Computed values

crystal & symmetry & system & functional & remark & E$_{form}$ [eV] \\
\hline
monoclinic CLiO$_{2}$ & P2$_{1}$/c, no. 14 & neutral carbon vacancy, relative to the pure elements, supercell of 32 atoms & HSE06 & doubtful: it includes the strain energy of another functional's geometry & 3.6 \\
Cu2GaAlO4 & Pmma & neutral F interstitial, 32-atom cell, from the pure elements & HSE06 & doubtful: it includes the strain energy of another functional's geometry & -1.0 \\
tetragonal ordered RbMg$_{0.5}$Zn$_{0.5}$F$_{3}$ & P4/mmm, no. 123 & neutral magnesium self-interstitial, relative to the pure elements, supercell of 30 atoms & r2SCAN & - & 1.7 \\
cubic Ga$_{4}$W & Im-3m, no. 229 & neutral tungsten vacancy, in the tungsten-rich limit, using a cell of 40 atoms & SevenNet-0 (machine-learned potential) & - & 0.8 \\